First-principles data

Crystal & Case & Functional & Remark & ⁷¹Ga quadrupolar coupling constant C_Q [MHz] & Quadrupolar asymmetry parameter ηQ \\
\hline
low-density a-InGaZnO₄ (ρ = 5.24 g/cm³) & Ga atom (bonded to 4 O at 1.83 to 1.89 Å) (the higher in coupling of 2 such), undefected host, quenched structure no. 4 & r2SCAN & such values missed their lab check; a learned potential made the glass & 15.5 & 0.43 \\